WC run on Si7C (space group Pmm2, no. 25), -1.6% axial strain in the [100] direction finished: strain energy per atom = 2.180 meV atom⁻¹, uniaxial stress σ (positive in tension) = -2.305 GPa
PET-OMat-S (machine-learned potential) run on RbAg2AuS2 (space group C2/m) finished: softest optical mode frequency at q = 0 (negative if unstable) = 32.30 cm-1
r2SCAN run on D019 MoIr3, (0001) plane strained biaxially by +0.75% (remark: without LO-TO splitting) finished: highest optical phonon frequency at Γ = 217 cm-1
PBEsol run on LuHfZr2 (space group Cmmm, no. 65) finished: bulk modulus B0 = 85 GPa
HSE12s+SOC run on BeZnCd4Te6 (space group Cm, no. 8) finished: conduction-band effective mass = 0.12 m₀
PBEsol run on CoPtBr6 (space group R-3, no. 148) finished: ΔHf = -0.4 eV atom⁻¹
r2SCAN run on SrNi2Si2 (space group I4/mmm) finished: ΔHf = -0.6 eV atom⁻¹
LDA run on Pt6AuMn (space group Fm-3m, no. 225) (remark: not the ground state) finished: spin polarization near the Fermi level = -3.60 %, maximum atom-resolved spin moment = 3.800 Bohr magnetons